According to hybrid DFT (HSE06), near-interface Si_Al in an a-Al2O3/a-SiO2 stack (4-coordinated site (all O) in amorphous Al2O3, 1.0 Å away from interface 2) (remark: one site in one model) has a spin-only total magnetic moment of the supercell, charge state 0 of 1 μ_B, a minimum bond length at the Si atom (Si–O bond), charge state 0 of 1.664 Å, an intrinsic atomic orbital (IAO) partial charge of Si in charge state 0 of 1.51 e and a maximum Hirshfeld spin moment on a single atom (Si), charge state 0 of 0.31 μ_B.
At the hybrid DFT (HSE06) level, a silicon vacancy near the interface of HfO2/SiO2 on Si0.75Ge0.25(001) coherently strained to Si (interface 4, lower (001) surface of Si0.75Ge0.25 adjoining SiO2: site 3.1 Å within Si0.75Ge0.25, bonded to 2 Ge + 2 Si) (remark: one site in one model) shows a spin-only total magnetic moment of the supercell, charge state -2 of 0.00 μ_B and a min. Si-Ge distance across vacancy (charge state -2) of 2.74 Å.
According to hybrid DFT (HSE06), an N vacancy near the interface of HfO2 on GaN(0001) (4.1 Å into the GaN from interface 1, the Ga face, (0001), of GaN against HfO2, at a site bonded to 4 Ga) (remark: one site in one model) has a spin-only total magnetic moment of the supercell, charge state +3 of 0.00 μ_B and a shortest Ga···Ga separation across the vacancy, charge state +3 of 3.89 Å.
At the hybrid DFT (HSE06) level, near-interface Zn_Al in an a-Al2O3/a-InGa3Zn2O8 stack (4-coordinated site (all O) in amorphous Al2O3, 1.3 Å away from interface 2) (remark: one site in one model; a charge may be bound only by the small cell) shows a spin-only total magnetic moment of the supercell, charge state 0 of 1 μ_B, a minimum bond length at the Zn atom (Zn–O bond), charge state 0 of 1.874 Å, an intrinsic atomic orbital (IAO) partial charge of Zn in charge state 0 of 1.54 e and a maximum Hirshfeld spin moment on a single atom (O), charge state 0 of 0.61 μ_B.
At the hybrid DFT (HSE06) level, C in place of Si close to the boundary between the SiO2 film and the 4H-SiC(11-20) substrate (in 4H-SiC, 2.3 Å from interface 1, site coordinated by 4 C) (remark: one site in one model) shows a spin-only total magnetic moment of the supercell, charge state 0 of 0.00 μ_B, a nearest-neighbour distance of the C atom (C–C), q = 0 of 1.617 Å and an intrinsic atomic orbital (IAO) partial charge of C in charge state 0 of 0.09 e.
At the hybrid DFT (HSE06) level, a germanium vacancy close to the interface between SiO2 and Si0.5Ge0.5(001) strained to the Si lattice constant (4.9 Å into Si0.5Ge0.5 from interface 2, local environment 2 Ge + 2 Si) (remark: one site in one model) shows a spin-only total magnetic moment of the supercell, charge state +1 of 1 μ_B, a shortest Ge···Ge separation across the vacancy, charge state +1 of 2.90 Å and a maximum Hirshfeld spin moment on a single atom (Si), charge state +1 of 0.46 μ_B.
At the hybrid DFT (HSE06) level, defect complex of N_O and F near the interface of amorphous Al2O3 on amorphous InGaZnO4 (within non-crystalline InGaZnO4, 0.2 Å from interface no. 1) (remark: one site in one model; its depth differs with its charge) shows a spin-only total magnetic moment of the supercell, charge state +5 of 1 μ_B and a maximum Hirshfeld spin moment on a single atom (N), charge state +5 of 0.42 μ_B.
At the RPBE-D3(0) on r2SCAN+rVV10 geometries level, one Br atom on free-standing graphene with a divacancy whose 4 rim atoms each carry one H (where it lands) shows a net spin moment of 0.99 μ_B.
At the hybrid DFT (HSE06) level, a Ge dangling bond (backed by two Ge and one Si) with N in place of the Ge near the interface of SiO2 on relaxed Si0.25Ge0.75(001) (0.5 angstroms inside the Si0.25Ge0.75 from interface 2) (remark: one site in one model) shows a spin-only total magnetic moment of the supercell, charge state 0 of 0.00 μ_B, a minimum bond length at the N atom (N–Si bond), charge state 0 of 1.788 Å and an intrinsic atomic orbital (IAO) partial charge of N in charge state 0 of -0.93 e.
According to hybrid DFT (HSE06), a V_O–N complex near the SiO2/polar Al0.25Ga0.75N interface (1.0 Å into amorphous SiO2 from interface 1 (metal-polar Al0.25Ga0.75N(0001)/SiO2)) (remark: one site in one model) has a spin-only total magnetic moment of the supercell, charge state +2 of 1 μ_B, a minimum bond length at the N atom (N–O bond), charge state +2 of 1.354 Å, an intrinsic atomic orbital (IAO) partial charge of N in charge state +2 of -0.30 e and a maximum Hirshfeld spin moment on a single atom (N), charge state +2 of 0.62 μ_B.
At the hybrid DFT (HSE06) level, a Si dangling bond (backed by two O and one Si) with added CH3 near the interface of SiO2 on Si(001) (model 2) (within non-crystalline SiO2, 0.9 Å from interface no. 1) (remark: one site in one model; its depth differs with its charge) shows a spin-only total magnetic moment of the supercell, charge state 0 of 0.00 μ_B.
According to hybrid DFT (HSE06), a Ga vacancy near the interface of Al2O3 on As-terminated In0.5Ga0.5As(001) (8.4 Å into the In0.5Ga0.5As from interface 2, the lower As-terminated (001) face of In0.5Ga0.5As against Al2O3, at a site bonded to 4 As) (remark: one site in one model; the defect moves or rebonds away from this site) has a spin-only total magnetic moment of the supercell, charge state 0 of 1 μ_B, a shortest As···As separation across the vacancy, charge state 0 of 2.48 Å and a maximum Hirshfeld spin moment on a single atom (Ga), charge state 0 of 0.35 μ_B.